compound  symmetry  case  functional  remark  result
La/Nb co-doped tetragonal ZrO2 (P42/nmc) with 6.25% La and 6.25% Nb on the cation sites  -  stress-free, one quasi-random Zr28La2Nb2O64 cell  r²SCAN+rVV10  not checked against measurements  shortest pseudocubic lattice parameter 5.110 Å; intermediate pseudocubic lattice parameter 5.131 Å; longest pseudocubic lattice constant 5.225 Å
low-density amorphous InGaZnO4 (5.53 g/cm³)  -  O atom (bonded to 2 In and 1 Zn; 2.02 Å from the defect) at an O vacancy (charge 0; the missing O was bonded to 3 In and 1 Zn; nearest metals In at 1.7 Å, Zn at 2.0 Å, In at 2.5 Å, In at 2.9 Å and In at 2.9 Å)  r²SCAN  such values missed their lab check; a learned potential made the glass  ¹⁷O quadrupolar coupling constant C_Q 4.56 MHz; electric field gradient asymmetry parameter 0.70
Si(110) covered with hydrogen except at the reacting site  -  band of the rock of SiH3 bonded to Ge (2 modes per cell) at the reacting site before the step SiH3* → SiH* + H2(g) (at two bonded surface atoms (Ge-SiH3 and Ge-H)), 1.3 nm² cell  PBEsol  not checked against measurements  out-of-plane IR intensity per cell 1.7 km/mol
TiSi2  Fddd, No. 70  free-standing (001) slab, 1.07 nm thick,, with a the shortest axis and c the longest, 5 atomic layers, with 5.1 N atoms/nm² adsorbed in an ordered layer on the top face, 300 K, current along [1-10]  PBEsol on rescaled r²SCAN geometries  not checked against measurements  Sharvin conductance per unit width with E_F shifted by -0.2 eV 5.74 G₀/nm; Sharvin conductance per unit width with E_F shifted by -0.1 eV 4.78 G₀/nm; Sharvin conductance per unit width with E_F shifted by +0.1 eV 5.28 G₀/nm; Sharvin conductance per unit width with E_F shifted by +0.2 eV 5.97 G₀/nm
gaseous GeMeCl2  -  name: dichloro(methyl)germanium  binary-encounter-Bethe (BEB) theory on Hartree-Fock orbitals with an ωB97M-V threshold  not checked against measurements  total electron-impact ionization cross section at the peak 12.2 Å²; electron energy at the peak of the ionisation cross section 68 eV
clean (0001) surface of ruthenium  -  RuO4 adsorbed on a full inhibitor layer of hexafluoroacetylacetone (enol) (bound by Hhfac → C5HO2F6* + ½ H2; 2.5 per nm²), less one molecule per cell,, 1.57 nm² cell  rev-vdW-DF2//r²SCAN+rVV10  not checked against measurements  molecular E_ads, negative for exothermic adsorption -4.00 eV
wurtzite AlN alloyed with In and La at 8.33% and 8.33% of the cation sites, respectively  -  stress-free, one quasi-random Al40In4La4N48 cell  PBEsol  -  open-circuit LA velocity along c, v_L^D 8.80 km s⁻¹
monoclinic (P21/c) Hf0.5Zr0.5O2 with Sr on 6.25% of the cation sites and compensating vacancies on 3.12% of the O sites  -  stress-free, one quasi-random Hf15Zr15Sr2O62 cell  PBEsol  not checked against measurements  ΔE vs. Pca2_1 -30.4 meV per formula unit
bare Mo(110)  -  methanethiol adsorbed, 1.12 nm² cell, gas at 10 Pa  transition-state theory on optB88-vdW//r²SCAN+rVV10  not checked against measurements  log10(θ) at adsorption-desorption equilibrium for the intact molecule, 250 °C, reactions ignored 0.0
amorphous Al2O3 with 7.2 OH per nm²  -  reaction [C11H19O2]* + Mo(CO)6 → [C11H19O2]Mo(CO)5* + CO at a full inhibitor layer of 2,2,6,6-tetramethyl-3,5-heptanedione (enol) (bound by Hthd + OH* → C11H19O2* + H2O; 1.8 per nm²), 1.11 nm² cell  r²SCAN+rVV10  one patch of a glass that a learned potential made; the slab has a lower form  d_TS(Mo–O), reacting atoms 2.78 Å; d_TS(Mo–C), reacting atoms 2.80 Å
isolated slab with 6 metal-atom layers built from bulk P42/nmc ZrO2 in the (110) orientation  -  indexed on a 3.6 × 3.6 × 5.2 Å cell, with 2 H2O taken up on each face per 26 Å² cell  r²SCAN on r²SCAN+rVV10 geometries  not checked against measurements  energy measured from the monoclinic (P21/c) bulk and a reservoir of free H2O at 0 K 9.4 meV per cation; energy of the parent bulk crystal relative to the bulk monoclinic (P21/c) phase 79.8 meV per cation
MoPt2-type WPt2  -  r2SCAN structure, axes a < b < c  HSE06  -  ballistic conductance per unit area across the (001) plane 0.442 ×10¹⁵ S/m²; ballistic conductance per unit area across the (100) plane 1.14 ×10¹⁵ S/m²; ballistic conductance per unit area across the (010) plane 0.738 ×10¹⁵ S/m²; ballistic conductance per unit area across the (110) plane 1.01 ×10¹⁵ S/m²; ballistic conductance per unit area across the (101) plane 1.09 ×10¹⁵ S/m²; ballistic conductance per unit area across the (011) plane 0.686 ×10¹⁵ S/m²
pseudomorphic Zr/Mo(100)  -  -  r²SCAN+rVV10  this method missed its lab check on wetting; the slab's magnetism may be an artefact  energy per atom to add ML 1, referenced to strain-free bulk metal (negative if wetting) -1.32 eV; energy change per atom on transferring metal from its unstrained bulk to monolayer 2 0.10 eV; energy change per atom on transferring metal from its unstrained bulk to monolayer 3 0.06 eV; change in surface energy on adding the first monolayer, relative to the bulk metal -2.15 J m-2; monolayer binding energy per adatom, relative to atoms in vacuum, for the first ML (> 0 if bound) 7.28 eV; energy per atom to bury the first monolayer beneath the top substrate layer 1.56 eV
bare AlN(10-10) surface  -  Al atom (bonded to 3 C, and to N of the surface) of intact adsorbed AlMe3, coverage 1.08 per nm²  HSE06 ΔSCF on r²SCAN+rVV10 geometries  its lab check passed, but had no case like this; at best metastable, as a reacted form is lower  Al 2p3/2 chemical shift referenced to the substrate's own Al 2p3/2 line 0.33 eV
Cu  Fm-3m, No. 225  densely packed step exposing a triangular microfacet (step B) on the (111) facet, unreconstructed, one layer high, from the vicinal (553) surface with terraces 9.5 Å wide  PBEsol  such dipoles came out smaller than the few measured ones  step-induced dipole moment μ per edge repeat (μ > 0 lowers the work function) 0.141 D
reactant complex (RC) for the ligand-exchange reaction AlCl3 + Al(CH3)3 → Al(CH3)Cl2 + Al(CH3)2Cl in the gas phase  -  singlet  PW6B95-D3(BJ)//ωB97X-D3(BJ)  not checked against measurements  enthalpy relative to the separated reactants at 298 K -53.5 kJ mol⁻¹